Computed values

According to hybrid DFT (HSE06), a Re substitutional on Pd (site 1 of 2) in TiAl3-type Pd3Ta (1-in-27 replacement) has an energy of substitution of 1.81 eV.
At the DFT (PBEsol) level, PtSbSe (P3m1, no. 156) shows an elastic constant C13 of 50.88 GPa, an elastic constant C33 of 102.5 GPa, an elastic constant C44 of 12.23 GPa, a polycrystalline Poisson's ratio ν (Hill average) of 0.392, a speed of sound (longitudinal, polycrystalline) of 2.993 km/s and a polycrystalline transverse sound velocity of 1.263 km/s.